Computed values

Calculations on gaseous AlOF2 (name: difluorooxoaluminium) with binary-encounter-Bethe (BEB) theory on Hartree-Fock orbitals with an ωB97M-V threshold (remark: not checked against measurements) yield an electron-impact ionization rate coefficient (Maxwellian electrons, kT = 2 eV) of 1.2e-17 m³/s, an electron-impact ionization rate coefficient (Maxwellian electrons, kT = 3 eV) of 2.1e-16 m³/s, an electron-impact ionization rate coefficient (Maxwellian electrons, kT = 5 eV) of 2.5e-15 m³/s and an electron-impact ionization rate coefficient (Maxwellian electrons, kT = 10 eV) of 2.1e-14 m³/s.
Calculations on gaseous GeH3(OH)⁻ (doublet, anion of: hydroxygermane) with ωB97X-D3(BJ) (remark: the ion is at best metastable) yield a shortest Ge-H distance (center to ligand) of 1.573 Å, a longest Ge-H distance (center to ligand) of 1.655 Å, a Ge-O distance of 1.958 Å, a smallest H-Ge-H angle of 97 degrees, a largest H-Ge-H angle of 104 degrees and a smallest H-Ge-O angle of 94 degrees.
Calculations on the reaction Ru(EtCp)(dmpd) → C14H19Ru* + H* (by C-H scission; Ru(EtCp)(dmpd) = (2,4-dimethylpentadienyl)(ethylcyclopentadienyl)ruthenium) on pristine Cu(111) (A = 0.88 nm² per cell) with r2SCAN+rVV10 (remark: crowded by its periodic images) yield a Bader charge of the reacting Cu atom at the transition state of 0.21 e, a Bader charge of the reacting C atom at the transition state of -0.31 e and a Bader charge of the reacting H atom at the transition state of -0.09 e.
With harmonic transition-state theory on optB88-vdW//rev-vdW-DF2, we obtain for the bond scission of adsorbed CH3C(O)2CHC(CH)O that gives CH3C(O)2CHC(C)O* and H* on molybdenum (110) (remark: the same calculation in rev-vdW-DF2 missed its lab check on barriers) a log10 of the forward rate constant in s⁻¹ (200 °C) of 4.8, a log10 of the forward rate constant in s⁻¹ (300 °C) of 6.3, a log10 of the forward rate constant in s⁻¹ (400 °C) of 7.4 and a log10 of the backward rate constant in s⁻¹ (300 °C, per site at unit coverages) of 3.2.
With RPBE on rescaled PBEsol geometries, we obtain for brittle cleavage along a (110) sheet of Sb solutes occupying Fe lattice sites in iron (space group #229) (1 Sb per 4 primitive in-plane unit cells (planar density 4.55 × 10¹⁴ cm⁻²), electrically neutral cell, fracture plane between layers initially 1.97 Å apart) (remark: the same calculation in PBEsol missed its lab check) a change in the relaxed work of separation per Sb atom (its segregation energy from the crystal to the new surface, negative if it embrittles) of -2.29 eV and a relative change in the relaxed work of separation (from the pure crystal's) of -35.9 %.
With HSE06, we obtain for a substitutional O dopant (OGe) in diamond-cubic germanium (ground-state configuration in each charge state) a change in formation energy at a hydrostatic volume change of -1.5% (charge -1, Fermi level at the valence band top) of -84 meV, a change in formation energy at a hydrostatic volume change of +1.5% (charge -1, Fermi level at the valence band top) of 70 meV, a change in formation energy at -2% biaxial strain in the (001) plane in the most favourable orientation (charge -1, Fermi level at the valence band top) of -580 meV, a change in formation energy at +2% biaxial strain in the (001) plane in the most favourable orientation (charge -1, Fermi level at the valence band top) of -217 meV, a change in formation energy at -1% strain under uniaxial stress along [110] in the most favourable orientation (charge -1, Fermi level at the valence band top) of -212 meV and a change in formation energy at +1% strain under uniaxial stress along [110] in the most favourable orientation (charge -1, Fermi level at the valence band top) of -52 meV.
With rev-vdW-DF2, we obtain for the surface reaction NH3* + Cl* ⟶ NH2* + HCl* on the Al/Co-terminated CoAl(110) slab (remark: not checked against measurements) a reaction energy (each species adsorbed separately) of 1.60 eV.
Calculations on a 3-layer stack of GaS in AbbA BccB CaaC stacking (sites lettered from the bottom, anions in capitals) with LDA (remark: not checked against measurements) yield a spacing between the facing atomic planes of layers 1 and 2 (from the bottom) of 3.017 Å and a spacing between the facing atomic planes of layers 2 and 3 (from the bottom) of 3.017 Å.
Calculations on the gas-phase dissociative electron attachment e⁻ + SiCl2(SMe) → SiCl(SMe)⁻ + Cl with PBE0-D3(BJ)//ωB97X-D3(BJ) (remark: not checked against measurements) yield a thermochemical threshold energy at 0 K of 1.97 eV.
With HSE06-D3(BJ)//r2SCAN+rVV10, we obtain for the etch step *HfF4 + HCl(g) → *HfF4-Cl + H (on 1 O) (HCl splitting its H-Cl bond) on amorphous HfO2 with 6.7×10¹⁴ F atoms/cm² (initial bond lengths at one Hf site: Hf–O 1.96, 2.03, 2.03 Å, Hf–F 2.16, 2.18, 2.25, 2.43 Å, cell area 1.19 nm²) (remark: not checked against measurements; a barrierless path may exist; a higher saddle may lie on the way; one patch of a glass that a learned potential made; one site of one small amorphous model; other bonds change too; the product isn't quite the equation's; the saddle covers only a later part of the step; the saddle covers only part of the step; the saddle may be that of another motion; the surface is metastable, as it has a lower form) a reverse barrier of 0.58 eV.
With harmonic transition-state theory on optB88-vdW//rev-vdW-DF2, we obtain for the reaction SiH3Cl* → SiH2Cl* + H* on Si-terminated tetragonal MoSi2(112) precovered with 14.5 F per nm² (1.24 nm² cell) (remark: the same calculation in rev-vdW-DF2 missed its lab check on clean surfaces' barriers; the layer has a lower arrangement that the search missed; the surface itself rearranges; the layer rearranges into a higher form than its reference, and a lower one may exist; may include a further rebuilding of the surface) a log10 of the reaction probability per collision from the gas (300 °C, if the layer doesn't block it) of -12.0.
Calculations on a free-standing 3.09 nm thick (10-10) film of Os (space group P63/mmc) (26 atomic layers, both faces Os-terminated and cut 0.79 Å above the next layer, 300 K, current along [1-210]) with PBEsol on rescaled r2SCAN geometries (remark: not checked against measurements; functionals differ widely on its moments) yield a ballistic conductance per width (Fermi level shifted by -0.2 eV) of 43.4 G₀/nm, a ballistic conductance per width (Fermi level shifted by -0.1 eV) of 45.1 G₀/nm, a ballistic conductance per width (Fermi level shifted by +0.1 eV) of 45.0 G₀/nm and a ballistic conductance per width (Fermi level shifted by +0.2 eV) of 45.4 G₀/nm.
Calculations on an Ga3≡N• dangling bond near the HfO2/GaN(0001) interface (1.1 Å into the GaN from interface 2, the N face, (000-1), of GaN against HfO2, total charge 0, reaction: N• + H2 → N-H + H) with RPBE (remark: one path at one site in one model; the start is hardly a minimum; the released atom ends up bonded, not free; not checked against measurements) yield an energy of the initial state relative to the neutral dangling bond alone and H2 in the gas of 1.16 eV.
With PBEsol + Boltzmann transport with a constant mean free path, we obtain for Hf2Ni2Sn (space group #136) (r²SCAN geometry) (remark: the same calculation in r2SCAN missed its lab check; the mean Hall coefficient's sign depends on the scattering that is assumed) an ordinary weak-field Hall coefficient at 295 K (negative if electron-like) (field along a) of -6.51 ×10⁻¹⁰ m³/C, an ordinary weak-field Hall coefficient at 295 K (negative if electron-like) (field along c) of 9.36 ×10⁻¹⁰ m³/C and an ordinary weak-field Hall coefficient at 295 K (negative if electron-like) (averaged over directions) of -1.22 ×10⁻¹⁰ m³/C.
Calculations on the Ga + Sr system (two neutral atoms in free space) (spin-polarized (unrestricted), lowest state found) with scalar-relativistic r2SCAN yield an expectation value of S² (0.25 Å apart) of 3.75, an expectation value of S² (0.3 Å apart) of 0.75, an expectation value of S² (0.35 Å apart) of 0.75, an expectation value of S² (0.4 Å apart) of 0.75, an expectation value of S² (0.45 Å apart) of 0.76 and an expectation value of S² (0.5 Å apart) of 0.76.
With r2SCAN+rVV10, we obtain for a surface O atom (bonded to Ga, Zn and In, and to Ga of the adsorbate; 1.8 Å below the adsorbate-free surface's top heavy atom) beside reacted GaMe3 (split into C2H6Ga (on O) and CH3 (on Ga)) on bare a-InGaZnO4 (coverage = 0.86/nm2) (remark: one small patch, and a learned potential made the glass; other products may be lower) a bond length O-Ga of 1.91 Å, a bond length O-Zn of 2.00 Å, a bond length O-In of 2.36 Å and a bond length O-Ga (to the adsorbate) of 1.99 Å.